Computed values

compound	symmetry	system	functional	remark	result
Li2Zr2IrPtAlSn	R3m	(01-12) surface	r2SCAN	may be polar	E_surf 1.64 J m-2
CoMnSe3	P6322	-	r2SCAN+rVV10	-	calculated E_gap 0.00 eV